Computed values

compound; space group; system; theory; ΔE vs. competing-phase mixture (PBEsol) [meV atom⁻¹]
Na6Si2O6(O2); P1; compare: mixture; PBEsol against the same mixture; 68